First-principles data

PBEsol predicts that the Ru adatom on Al/Ru-terminated Os2Al3-type Ru2Al3(110) (ideal cut) (remark: the same calculation in r2SCAN missed its lab check on pure metals' adatoms; its lowest form is Ru on Al's site plus Al adatom; this ideal face wouldn't be stable in equilibrium; uses lower magnetic states in which it wasn't relaxed) has a migration barrier across [-110] relative to the lowest metastable state on the path of 0.84 eV. RPBE gives a molybdenum interstitial (Mo_i) in intermetallic Al5Mo [R-3c, No. 167] (remark: the same calculation in r2SCAN missed its lab check on diffusion in compounds; its lowest form is Mo on Al's site plus Al interstitial; a lower path may exist) a migration barrier along the c axis relative to the lowest metastable state on the path of 0.68 eV and an energy of the saddle point for c-axis diffusion above the unreconstructed defect configuration of 0.29 eV. PBEsol gives copper–aluminum divacancy in intermetallic Cu3Al [Pmmn, No. 59] (with the a axis shorter than b) (remark: the same calculation in r2SCAN missed its lab check on diffusion in compounds; its lowest form is 2 × Cu vacancy plus Cu on Al's site; a lower path may exist) a migration barrier along the b axis relative to the lowest metastable state on the path of 0.94 eV, a saddle-point energy relative to the unreconstructed defect, along b of 0.88 eV, a migration energy along the c axis of 1.15 eV, a c-axis diffusion activation energy Q, E_f + Em, stoichiometric composition at 300 °C of 3.54 eV, a migration barrier along the c axis relative to the lowest metastable state on the path of 0.93 eV and an energy of the saddle point for c-axis diffusion above the unreconstructed defect configuration of 0.92 eV. RPBE gives Sc_Si-V_Si pair in scandium silicide ScSi [Cmcm, No. 63] (remark: the same calculation in r2SCAN missed its lab check on diffusion in compounds) a migration barrier along the c axis relative to the lowest metastable state on the path of 0.75 eV.